Q: What does r2SCAN give for O_i in A-type La2O3 (spin magnetic moments of 0 and 1 μB in charge states 0 and -1, respectively, metastable in charge state 0) (remark: one charge is never the lowest (negative U); this method missed its lab check)?
A: The transition level ε(-/0) measured from the VBM is 1.24 eV and the transition level ε(-/0) measured down from the CBM is 2.98 eV.

Q: What does HSE06 give for Y on Hf's site next to interstitial H in HfSiO4 (I41/amd) (in its lowest form at each charge) (remark: not checked against measurements)?
A: The transition level ε(0/+) measured from the VBM is 0.03 eV, the rate of change with pressure of ET − EV for the (+1/0) level is -5 meV/GPa and the pressure dependence of the (+1/0) level depth below EC, d(EC − ET)/dP is 30 meV/GPa.